Relaxed structures from a DFT study of an N vacancy near the interface of Al2SiO5 on GaN(0001)

They can include metastable forms and reference structures, such as a clean host or a free molecule. Learned potentials proposed many of the starting structures, and made any amorphous part.

A periodic cell (Al30Ga75H4N74O76Si15, charge +2, net moment 1 μB), relaxed in HSE06:
274
Lattice="11.4785 0 0 -0.4415 11.47 0 0.5053 -0.5656 23.5528" pbc="T T T"
N 3.585 0.924 0.047
N 0.464 1.668 0.066
N 2.695 3.966 0.092
N 8.073 5.552 0.086
N 10.281 7.844 0.074
N 7.239 8.601 0.053
N 0.993 10.136 0.062
N 9.376 10.87 0.083
Ga 8.457 0.728 0.487
Ga 5.389 1.496 0.479
Ga 7.571 3.732 0.54
Ga 3.634 7.527 0.512
Ga 5.857 9.835 0.544
Ga 10.68 3.008 0.637
Ga 4.508 4.512 0.573
Ga 1.415 5.296 0.621
Ga 9.873 6.003 0.606
Ga 6.694 6.823 0.62
Ga 0.582 8.325 0.648
Ga 2.817 10.553 0.579
Ga 2.235 2.199 0.677
Ga 8.936 9.079 0.72
Ga -0.341 11.385 0.705
N 8.47 0.689 2.482
N 5.406 1.448 2.475
N 7.599 3.74 2.518
N 3.614 7.549 2.532
N 5.858 9.88 2.526
N 2.285 2.199 2.612
N 10.687 2.98 2.593
N 4.509 4.494 2.557
N 1.424 5.295 2.584
N 9.824 6.037 2.574
N 6.722 6.808 2.588
N 0.558 8.324 2.592
N 8.949 9.099 2.644
N 2.758 10.618 2.586
N -0.355 11.384 2.634
Ga 3.653 0.957 3.133
Ga 5.838 3.233 3.149
Ga 4.104 9.315 3.109
Ga 6.719 0.187 3.155
Ga 0.521 1.706 3.234
Ga 8.909 2.469 3.163
Ga 2.748 4.004 3.181
Ga 11.14 4.766 3.203
Ga 8.046 5.523 3.171
Ga 4.949 6.28 3.157
Ga 1.883 7.056 3.22
Ga 10.268 7.809 3.222
Ga 7.162 8.587 3.193
Ga 0.972 10.107 3.178
Ga 9.341 10.899 3.214
N 6.719 0.18 5.132
N 3.637 0.955 5.143
N 8.922 2.462 5.13
N 5.833 3.228 5.123
N 8.047 5.524 5.14
N 4.946 6.288 5.132
N 4.09 9.333 5.132
N 0.537 1.695 5.193
N 2.742 3.988 5.154
N 11.143 4.758 5.158
N 1.869 7.063 5.181
N 10.272 7.83 5.182
N 7.157 8.592 5.16
N 0.977 10.12 5.18
N 9.366 10.891 5.172
Ga 2.765 10.623 5.452
Ga 11.564 -0.078 5.812
Ga 8.484 0.694 5.782
Ga 5.408 1.459 5.759
Ga 2.297 2.221 5.79
Ga 10.681 2.981 5.776
Ga 7.6 3.737 5.753
Ga 4.51 4.506 5.757
Ga 1.427 5.268 5.782
Ga 9.816 6.032 5.763
Ga 6.71 6.795 5.755
Ga 3.641 7.55 5.777
Ga 0.556 8.331 5.81
Ga 8.926 9.099 5.78
Ga 5.845 9.868 5.769
N 8.485 0.689 7.739
N 5.371 1.445 7.718
N 10.693 2.973 7.732
N 7.596 3.727 7.714
N 4.495 4.5 7.72
N 1.43 5.277 7.737
N 9.83 6.035 7.711
N 6.698 6.795 7.716
N 3.635 7.56 7.735
N 8.931 9.098 7.744
N 5.815 9.872 7.736
N 11.566 -0.09 7.788
N 2.294 2.193 7.771
N 0.583 8.371 7.776
Ga 8.05 5.527 8.304
Ga 6.717 0.198 8.357
Ga 0.506 1.706 8.406
Ga 8.933 2.477 8.377
Ga 5.83 3.261 8.367
Ga 2.744 4.026 8.401
Ga 11.146 4.755 8.358
Ga 4.956 6.249 8.406
Ga 1.881 7.046 8.403
Ga 10.254 7.807 8.358
Ga 7.175 8.561 8.363
Ga 9.317 10.873 8.429
Ga 3.666 1.07 8.47
Ga 4.217 9.18 8.507
Ga 0.807 10.094 8.565
N 8.065 5.544 10.225
N 6.706 0.224 10.271
N 8.944 2.491 10.333
N 5.805 3.259 10.308
N 11.162 4.752 10.302
N 1.887 7.047 10.324
N 10.3 7.808 10.286
N 7.132 8.567 10.298
N 3.629 0.907 10.381
N 0.494 1.691 10.357
N 2.734 4.002 10.363
N 4.93 6.253 10.36
N 4.069 9.292 10.391
N 9.303 10.859 10.399
N 0.961 10.165 10.497
Ga 2.263 2.215 10.91
Ga 7.594 3.793 10.863
Ga 9.822 6.031 10.854
Ga 6.716 6.77 10.898
Ga 5.863 9.89 10.929
Ga 8.436 0.722 10.975
Ga 5.416 1.465 10.963
Ga 10.689 3.012 10.992
Ga 1.417 5.292 10.982
Ga 0.562 8.292 10.969
Ga 8.907 9.015 11.002
Ga 11.459 -0.044 11.079
Ga 4.494 4.499 11.067
Ga 3.618 7.491 11.137
Ga 2.803 10.582 11.129
H 9.03 8.656 12.481
O 5.994 10.37 12.624
O 7.566 3.829 12.703
O 9.788 5.674 12.687
O 6.845 6.404 12.675
O 0.943 8.192 12.749
O 8.344 1.085 12.833
O 5.455 1.821 12.802
O 2.227 2.083 12.75
O 11.079 0.382 12.908
O 11.105 3.16 12.88
O 4.149 4.151 12.925
O 1.166 5.45 12.869
O 3.544 7.055 12.897
O 3.283 10.413 12.873
Al 7.115 2.265 13.43
Al 0.608 1.783 13.537
Al 11.115 4.831 13.513
Al 8.197 5.43 13.514
Al 3.861 2.231 13.62
Al 2.155 6.615 13.827
Al 9.492 0.18 13.901
O 8.14 10.082 13.999
Si 6.456 10.075 14.107
Si 0.545 8.807 14.189
Al 6.356 7.033 14.288
O 1.331 10.186 14.445
Si 2.865 10.775 14.38
Si 4.283 4.745 14.464
O 10.486 8.869 14.464
O 3.454 0.871 14.621
O 8.127 7.024 14.615
O 5.941 8.64 14.6
O 8.824 4.467 14.848
O 5.569 5.583 14.831
Al 8.834 8.623 14.859
O 7.12 2.412 15.095
O 4.093 3.234 15.144
O 2.96 5.496 15.115
O 1.155 7.527 15.072
O 6.492 -0.29 15.173
O 0.791 1.734 15.201
O 11.215 5.251 15.28
O 9.725 0.766 15.464
O 3.561 10.273 15.832
Si 9.786 4.758 16.042
Al 0.105 6.76 16.447
O 8.605 9.24 16.415
Al 1.09 0.854 16.593
Si 6.692 2.441 16.594
Al 5.625 -0.374 16.659
O 5.327 1.522 16.848
Al 3.659 2.409 16.78
O 10.118 3.384 16.881
O 0.784 10.604 16.884
Al 9.504 1.344 17.024
O 1.776 3.515 17.006
Al 2.781 5.045 16.998
O 9.699 6.12 16.954
O 6.619 3.892 17.236
O 2.718 0.99 17.302
O 1.47 6.193 17.43
O 11.169 8.175 17.377
Al 2.667 10.642 17.384
O 7.795 1.615 17.543
Al 11.716 3.251 17.734
O 3.895 6.612 17.711
O 4.024 3.896 17.757
O 6.708 6.782 17.755
Si 8.149 9.701 17.836
O 6.539 10.133 17.773
O 11.313 1.396 17.891
Si 0.405 9.438 17.965
O 9.38 -0.283 18.228
Al 8.433 6.736 18.233
O 2.033 9.063 18.185
O 4.22 10.801 18.207
Si 5.319 6.901 18.542
Al 2.419 7.337 18.457
Al 5.576 4.091 18.608
O 8.453 8.444 18.819
O 11.323 4.1 19.199
Al 5.443 10.063 19.222
O 11.26 10.199 19.208
Al 10.759 0.146 19.258
O 8.836 5.314 19.273
O 4.964 8.304 19.3
Al 7.541 1.727 19.4
O 9.162 2.547 19.482
O 5.38 5.588 19.568
O 6.201 2.819 19.653
Si 9.76 4.095 19.678
O 7.101 0.075 19.973
O 2.074 6.977 20.061
O 10.687 0.901 20.906
O 5.351 10.024 21.087
O 1.746 -0.371 21.327
O 1.42 2.569 21.319
O 10.116 3.826 21.308
O 2.325 4.727 21.314
O 9.394 7.298 21.314
O 7.656 1.967 21.357
O 4.61 2.614 21.428
O 6.35 7.492 21.365
O 2.931 9.046 21.395
O 8.038 9.846 21.359
Al 9.433 2.146 21.526
Si 6.239 2.933 21.511
O 6.692 4.476 21.515
Al 5.663 5.87 21.508
O 0.309 6.036 21.49
Si 2.405 6.355 21.5
O 4.044 6.677 21.526
Al 4.61 8.431 21.519
O 0.232 8.653 21.476
Si 6.757 10.796 21.477
Al 0.462 4.232 21.563
Al 7.931 8.129 21.699
Al 0.829 0.995 21.758
Al 3.051 3.209 21.793
Si 1.52 9.593 21.83
Si 10.878 7.318 21.867
H 4.036 0.357 22.58
H 8.54 4.998 22.62
H 9.881 10.224 22.619
N 7.179 -0.346 23.257
N 9.464 1.932 23.432
N 6.315 2.69 23.427
N 2.312 6.52 23.381
N 11.69 4.172 23.519
N 5.475 5.711 23.543
N 4.631 8.739 23.514

A periodic cell (Al30Ga75H4N74O76Si15, charge +1), relaxed in HSE06:
274
Lattice="11.4785 0 0 -0.4415 11.47 0 0.5053 -0.5656 23.5528" pbc="T T T"
N 3.586 0.927 0.041
N 0.466 1.667 0.066
N 2.696 3.966 0.095
N 8.074 5.554 0.085
N 10.283 7.848 0.075
N 7.237 8.604 0.056
N 0.993 10.138 0.055
N 9.379 10.873 0.084
Ga 8.458 0.729 0.49
Ga 5.387 1.497 0.489
Ga 7.572 3.734 0.543
Ga 3.635 7.534 0.527
Ga 10.682 3.007 0.642
Ga 4.509 4.515 0.58
Ga 1.418 5.3 0.629
Ga 9.873 6.007 0.614
Ga 6.693 6.825 0.626
Ga 5.852 9.836 0.556
Ga 2.817 10.557 0.586
Ga 2.239 2.197 0.687
Ga 0.585 8.332 0.658
Ga 8.936 9.082 0.725
Ga -0.336 11.384 0.715
N 8.471 0.691 2.48
N 5.4 1.448 2.479
N 7.598 3.741 2.517
N 3.615 7.561 2.537
N 5.85 9.882 2.532
N 2.29 2.196 2.617
N 10.688 2.982 2.593
N 4.51 4.498 2.557
N 1.427 5.297 2.585
N 9.825 6.042 2.576
N 6.722 6.81 2.588
N 0.561 8.334 2.597
N 8.947 9.102 2.645
N 2.758 10.62 2.567
N -0.347 11.381 2.639
Ga 4.088 9.334 3.147
Ga 6.718 0.19 3.162
Ga 3.649 0.938 3.166
Ga 0.524 1.706 3.242
Ga 8.909 2.47 3.167
Ga 5.836 3.232 3.156
Ga 2.75 4.001 3.188
Ga 11.142 4.768 3.208
Ga 8.045 5.525 3.178
Ga 4.946 6.287 3.165
Ga 1.884 7.061 3.228
Ga 10.272 7.816 3.229
Ga 7.157 8.592 3.199
Ga 0.996 10.116 3.213
Ga 9.347 10.9 3.219
N 6.721 0.184 5.13
N 8.922 2.465 5.128
N 5.832 3.23 5.123
N 8.047 5.526 5.141
N 4.944 6.293 5.132
N 4.076 9.35 5.147
N 3.634 0.942 5.154
N 0.537 1.698 5.192
N 2.743 3.988 5.153
N 11.143 4.761 5.158
N 1.869 7.064 5.18
N 10.272 7.834 5.182
N 7.155 8.596 5.159
N 0.991 10.125 5.193
N 9.368 10.893 5.171
Ga 2.763 10.629 5.67
Ga 11.568 -0.079 5.822
Ga 8.486 0.694 5.787
Ga 5.402 1.459 5.772
Ga 2.301 2.217 5.803
Ga 10.683 2.982 5.779
Ga 7.597 3.738 5.76
Ga 4.509 4.511 5.763
Ga 1.43 5.269 5.787
Ga 9.817 6.038 5.77
Ga 6.708 6.8 5.76
Ga 3.64 7.56 5.787
Ga 0.558 8.336 5.821
Ga 8.925 9.102 5.787
Ga 5.839 9.873 5.779
N 8.496 0.687 7.738
N 5.356 1.438 7.722
N 10.693 2.977 7.731
N 7.59 3.727 7.716
N 4.496 4.513 7.719
N 1.437 5.27 7.737
N 9.832 6.044 7.714
N 6.698 6.799 7.713
N 3.635 7.583 7.737
N 8.925 9.099 7.743
N 5.804 9.877 7.737
N 11.583 -0.096 7.788
N 2.305 2.178 7.773
N 0.589 8.381 7.777
Ga 6.717 0.2 8.345
Ga 8.048 5.532 8.301
Ga 3.62 0.883 8.402
Ga 0.515 1.703 8.392
Ga 8.932 2.477 8.371
Ga 5.81 3.245 8.36
Ga 2.753 3.999 8.392
Ga 11.149 4.76 8.353
Ga 4.946 6.277 8.4
Ga 1.885 7.05 8.389
Ga 10.27 7.83 8.356
Ga 7.153 8.574 8.358
Ga 4.095 9.304 8.448
Ga 9.346 10.868 8.423
Ga 0.985 10.148 8.49
N 8.068 5.546 10.224
N 6.71 0.226 10.262
N 0.499 1.693 10.348
N 8.947 2.492 10.329
N 5.807 3.262 10.301
N 11.164 4.754 10.299
N 1.889 7.049 10.314
N 10.304 7.813 10.286
N 7.134 8.569 10.293
N 3.632 0.897 10.362
N 2.737 3.999 10.355
N 4.933 6.257 10.354
N 4.062 9.303 10.373
N 9.308 10.859 10.395
N 0.982 10.173 10.475
Ga 7.594 3.793 10.85
Ga 9.826 6.037 10.844
Ga 5.403 1.464 10.931
Ga 2.281 2.201 10.879
Ga 6.716 6.774 10.886
Ga 0.573 8.314 10.938
Ga 5.85 9.889 10.9
Ga 11.478 -0.054 11.047
Ga 8.439 0.719 10.961
Ga 10.696 3.009 10.977
Ga 4.494 4.502 11.047
Ga 1.425 5.295 10.962
Ga 8.906 9.018 10.993
Ga 3.625 7.509 11.11
Ga 2.809 10.589 11.129
H 9.02 8.653 12.475
O 6.001 10.349 12.606
O 2.235 2.078 12.733
O 7.567 3.827 12.694
O 9.791 5.669 12.683
O 6.847 6.404 12.667
O 0.943 8.201 12.733
O 8.343 1.085 12.824
O 5.451 1.818 12.785
O 11.084 0.38 12.891
O 11.111 3.16 12.873
O 4.154 4.157 12.913
O 1.175 5.455 12.855
O 3.549 7.07 12.88
O 3.294 10.427 12.881
Al 7.109 2.262 13.413
Al 0.616 1.778 13.514
Al 11.128 4.832 13.491
Al 8.196 5.427 13.499
Al 3.863 2.232 13.602
Al 2.158 6.63 13.801
Al 9.5 0.185 13.881
O 8.142 10.09 13.993
Si 6.457 10.075 14.09
Si 0.549 8.813 14.173
Al 6.36 7.037 14.274
Si 4.284 4.752 14.447
O 1.336 10.19 14.445
Si 2.868 10.787 14.38
O 10.492 8.876 14.464
O 3.455 0.884 14.631
O 8.131 7.03 14.605
O 5.949 8.643 14.603
O 5.566 5.592 14.825
Al 8.835 8.63 14.842
O 8.79 4.476 14.856
O 7.115 2.405 15.083
O 4.096 3.241 15.13
O 2.96 5.502 15.1
O 1.155 7.529 15.057
O 6.486 -0.292 15.159
O 0.791 1.724 15.183
O 11.204 5.252 15.263
O 9.724 0.763 15.452
O 3.56 10.28 15.834
Si 9.777 4.761 16.027
Al 0.106 6.761 16.429
O 8.61 9.239 16.405
Al 5.624 -0.377 16.647
Al 1.089 0.85 16.578
Si 6.69 2.439 16.582
O 5.327 1.518 16.84
Al 3.659 2.403 16.753
O 10.113 3.38 16.859
O 9.702 6.118 16.949
O 0.787 10.603 16.882
Al 9.502 1.349 17.007
O 1.769 3.517 16.978
Al 2.78 5.043 16.974
O 6.611 3.887 17.229
O 2.714 0.993 17.299
O 1.471 6.193 17.414
O 11.174 8.171 17.372
Al 2.668 10.645 17.384
O 7.794 1.617 17.535
Al 11.712 3.251 17.707
O 4.016 3.889 17.743
O 3.896 6.611 17.703
O 6.711 6.776 17.752
Si 8.152 9.701 17.825
O 6.542 10.135 17.766
O 11.312 1.396 17.876
Si 0.407 9.436 17.96
O 9.381 -0.282 18.22
Al 8.437 6.734 18.226
O 2.035 9.06 18.184
O 4.223 10.802 18.204
Al 2.418 7.331 18.45
Si 5.321 6.897 18.536
Al 5.565 4.085 18.599
O 8.458 8.445 18.809
Al 10.76 0.15 19.247
O 11.321 4.102 19.169
Al 5.447 10.06 19.216
O 11.257 10.2 19.201
O 8.841 5.316 19.271
O 4.97 8.303 19.288
Al 7.541 1.73 19.395
O 9.164 2.549 19.473
O 6.198 2.818 19.648
O 5.375 5.583 19.561
Si 9.768 4.095 19.667
O 7.103 0.078 19.974
O 2.073 6.966 20.053
O 10.689 0.903 20.898
O 5.351 10.024 21.08
O 1.744 -0.372 21.32
O 1.42 2.571 21.323
O 10.129 3.824 21.296
O 2.324 4.729 21.321
O 9.393 7.301 21.318
O 7.659 1.976 21.352
O 4.609 2.619 21.425
O 6.35 7.492 21.363
O 2.926 9.041 21.385
O 8.035 9.843 21.356
Al 9.436 2.149 21.524
Si 6.239 2.936 21.513
O 6.69 4.479 21.512
Al 5.66 5.872 21.511
O 0.306 6.037 21.49
Si 2.406 6.359 21.5
O 4.044 6.68 21.519
Al 4.608 8.434 21.528
O 0.231 8.653 21.471
Si 6.756 10.796 21.478
Al 0.465 4.235 21.582
Al 7.929 8.129 21.706
Al 0.83 0.994 21.76
Al 3.051 3.21 21.8
Si 1.519 9.593 21.829
Si 10.878 7.319 21.871
H 4.038 0.363 22.575
H 8.541 5.002 22.619
H 9.888 10.226 22.62
N 7.178 -0.344 23.256
N 9.466 1.935 23.428
N 6.315 2.692 23.425
N 2.314 6.525 23.381
N 11.691 4.174 23.524
N 5.473 5.716 23.542
N 4.63 8.742 23.506

A periodic cell (Al30Ga75H4N74O76Si15, net moment 1 μB), relaxed in HSE06:
274
Lattice="11.4785 0 0 -0.4415 11.47 0 0.5053 -0.5656 23.5528" pbc="T T T"
N 3.591 0.94 0.03
N 0.466 1.671 0.064
N 2.699 3.98 0.091
N 8.079 5.566 0.086
N 10.287 7.859 0.082
N 7.24 8.614 0.059
N 0.998 10.149 0.051
N 9.385 10.879 0.09
Ga 8.464 0.735 0.499
Ga 5.394 1.508 0.483
Ga 7.577 3.744 0.546
Ga 3.639 7.548 0.542
Ga 4.512 4.527 0.582
Ga 1.421 5.312 0.636
Ga 9.877 6.019 0.626
Ga 6.696 6.835 0.635
Ga 5.852 9.843 0.567
Ga 2.822 10.569 0.59
Ga 2.24 2.208 0.681
Ga 10.687 3.013 0.651
Ga 0.591 8.347 0.671
Ga 8.937 9.092 0.738
Ga -0.327 11.389 0.728
N 8.482 0.696 2.485
N 5.419 1.462 2.459
N 7.608 3.753 2.515
N 3.618 7.579 2.541
N 5.849 9.891 2.534
N 2.287 2.213 2.6
N 10.693 2.989 2.596
N 4.514 4.512 2.553
N 1.428 5.311 2.586
N 9.831 6.053 2.582
N 6.726 6.822 2.592
N 0.569 8.353 2.606
N 2.767 10.638 2.551
N -0.334 11.384 2.647
N 8.949 9.111 2.654
Ga 3.658 0.958 3.15
Ga 6.724 0.197 3.167
Ga 8.914 2.476 3.176
Ga 5.842 3.244 3.155
Ga 2.753 4.012 3.189
Ga 11.146 4.776 3.219
Ga 8.05 5.537 3.187
Ga 4.947 6.303 3.175
Ga 1.887 7.075 3.24
Ga 10.28 7.83 3.244
Ga 7.156 8.606 3.217
Ga 4.08 9.359 3.18
Ga 9.362 10.906 3.238
Ga 0.532 1.709 3.25
Ga 1.026 10.133 3.254
N 6.731 0.186 5.131
N 3.66 1.01 5.083
N 8.928 2.466 5.133
N 5.847 3.255 5.114
N 2.744 4.01 5.146
N 8.053 5.538 5.145
N 4.943 6.31 5.135
N 0.543 1.695 5.196
N 11.145 4.763 5.165
N 1.868 7.071 5.184
N 10.277 7.843 5.19
N 7.152 8.609 5.173
N 4.061 9.378 5.153
N 1.038 10.142 5.217
N 9.387 10.894 5.186
Ga 8.494 0.689 5.796
Ga 5.413 1.478 5.755
Ga 2.315 2.229 5.786
Ga 10.691 2.976 5.787
Ga 7.607 3.747 5.764
Ga 4.513 4.523 5.762
Ga 1.432 5.28 5.795
Ga 9.823 6.045 5.781
Ga 6.707 6.809 5.769
Ga 3.636 7.588 5.796
Ga 0.569 8.357 5.838
Ga 8.925 9.105 5.805
Ga 5.815 9.878 5.803
Ga 2.809 10.73 5.826
Ga 0.124 -0.093 5.853
N 8.506 0.663 7.746
N 5.391 1.455 7.702
N 10.697 2.951 7.737
N 7.598 3.722 7.717
N 4.498 4.507 7.716
N 1.432 5.251 7.743
N 9.825 6.024 7.723
N 6.693 6.793 7.721
N 3.62 7.558 7.742
N 11.63 -0.15 7.821
N 2.304 2.179 7.755
N 0.553 8.33 7.786
N 8.906 9.086 7.759
N 5.742 9.863 7.763
Ga 6.709 0.182 8.338
Ga 3.626 0.823 8.271
Ga 8.042 5.524 8.305
Ga 0.528 1.666 8.388
Ga 8.931 2.458 8.371
Ga 5.814 3.239 8.351
Ga 2.754 3.979 8.383
Ga 11.146 4.738 8.353
Ga 4.934 6.275 8.398
Ga 1.871 7.032 8.397
Ga 10.256 7.812 8.37
Ga 7.117 8.579 8.364
Ga 9.372 10.847 8.432
Ga 3.959 9.314 8.484
Ga 1.077 10.063 8.554
N 8.061 5.528 10.23
N 6.703 0.208 10.26
N 3.625 0.854 10.292
N 8.941 2.475 10.331
N 5.803 3.244 10.296
N 2.734 3.97 10.35
N 11.159 4.733 10.303
N 1.885 7.025 10.332
N 10.297 7.79 10.309
N 7.129 8.552 10.3
N 0.493 1.666 10.351
N 4.928 6.236 10.356
N 4.066 9.27 10.425
N 9.298 10.841 10.408
N 0.951 10.139 10.572
Ga 2.29 2.155 10.845
Ga 7.587 3.773 10.847
Ga 9.819 6.014 10.847
Ga 5.378 1.44 10.897
Ga 6.708 6.759 10.884
Ga 5.841 9.87 10.904
Ga 8.426 0.7 10.957
Ga 10.696 2.984 10.969
Ga 4.489 4.48 11.034
Ga 1.426 5.264 10.957
Ga 0.568 8.283 10.977
Ga 8.897 9.001 11.001
Ga 11.468 -0.081 11.066
Ga 3.628 7.487 11.124
Ga 2.8 10.568 11.128
H 8.995 8.636 12.487
O 6.019 10.342 12.609
O 2.238 2.047 12.714
O 7.554 3.816 12.695
O 9.784 5.648 12.692
O 6.842 6.396 12.67
O 8.329 1.079 12.825
O 5.43 1.803 12.766
O 0.972 8.13 12.785
O 11.067 0.376 12.907
O 11.107 3.143 12.874
O 4.144 4.147 12.906
O 1.176 5.428 12.858
O 3.558 7.042 12.898
O 3.307 10.47 12.891
Al 7.084 2.248 13.4
Al 0.618 1.764 13.502
Al 11.13 4.814 13.485
Al 8.184 5.414 13.497
Al 3.854 2.231 13.591
Al 2.13 6.644 13.784
Al 9.489 0.192 13.883
O 8.143 10.092 14.009
Si 6.458 10.071 14.094
Si 0.555 8.799 14.2
Al 6.354 7.034 14.271
Si 4.265 4.761 14.434
O 1.342 10.182 14.442
Si 2.867 10.803 14.385
O 10.495 8.87 14.466
O 8.127 7.029 14.607
O 5.95 8.64 14.612
O 3.442 0.902 14.659
O 5.549 5.595 14.824
Al 8.834 8.627 14.84
O 8.752 4.474 14.875
O 7.088 2.396 15.072
O 4.087 3.247 15.123
O 2.941 5.501 15.098
O 1.153 7.524 15.1
O 6.48 -0.296 15.163
O 0.785 1.708 15.175
O 11.189 5.239 15.259
O 9.709 0.765 15.459
O 3.556 10.287 15.84
Si 9.763 4.755 16.023
Al 0.097 6.748 16.446
O 8.619 9.229 16.41
Al 5.616 -0.375 16.648
Al 1.079 0.836 16.572
Si 6.674 2.437 16.573
Al 3.639 2.395 16.732
O 5.312 1.515 16.838
O 10.102 3.37 16.849
O 0.778 10.588 16.878
Al 9.492 1.363 17.008
O 1.764 3.505 16.955
Al 2.773 5.035 16.958
O 9.701 6.111 16.952
O 6.594 3.885 17.221
O 2.699 0.984 17.307
O 1.465 6.174 17.427
O 11.17 8.155 17.401
Al 2.664 10.642 17.39
O 7.781 1.619 17.53
Al 11.708 3.244 17.688
O 4.001 3.88 17.738
O 3.892 6.61 17.697
O 6.712 6.773 17.75
Si 8.153 9.7 17.825
O 6.543 10.135 17.767
O 11.308 1.393 17.871
Si 0.403 9.429 17.968
O 9.376 -0.282 18.223
Al 8.435 6.734 18.227
O 2.033 9.056 18.187
O 4.221 10.8 18.209
Si 5.318 6.894 18.53
Al 2.414 7.322 18.45
Al 5.55 4.081 18.593
O 8.454 8.444 18.811
O 11.318 4.105 19.141
Al 10.756 0.154 19.245
Al 5.448 10.055 19.214
O 11.256 10.205 19.201
O 8.843 5.316 19.271
O 4.973 8.302 19.277
Al 7.541 1.739 19.394
O 9.168 2.55 19.455
O 6.199 2.825 19.645
O 5.368 5.581 19.555
Si 9.774 4.094 19.656
O 7.107 0.088 19.978
O 2.07 6.972 20.058
O 10.691 0.909 20.896
O 5.357 10.023 21.074
O 1.745 -0.365 21.314
O 7.668 1.996 21.344
O 1.422 2.579 21.325
O 10.141 3.822 21.284
O 2.322 4.739 21.323
O 9.396 7.308 21.323
O 4.612 2.64 21.42
O 6.353 7.499 21.36
O 2.928 9.05 21.38
O 8.04 9.846 21.35
Al 9.442 2.153 21.529
Si 6.244 2.952 21.514
O 6.697 4.494 21.505
Al 5.662 5.882 21.517
O 0.3 6.042 21.494
Si 2.409 6.369 21.506
O 4.047 6.688 21.514
Al 4.609 8.442 21.539
O 0.234 8.658 21.471
Si 6.761 10.798 21.477
Al 0.468 4.244 21.599
Al 7.931 8.135 21.713
Al 0.832 1 21.761
Al 3.053 3.223 21.801
Si 1.521 9.601 21.83
Si 10.879 7.327 21.88
H 4.043 0.373 22.565
H 8.546 5.018 22.621
H 9.897 10.231 22.626
N 7.185 -0.336 23.249
N 9.47 1.942 23.429
N 6.32 2.706 23.416
N 2.316 6.538 23.382
N 11.692 4.182 23.53
N 5.476 5.729 23.541
N 4.634 8.751 23.502
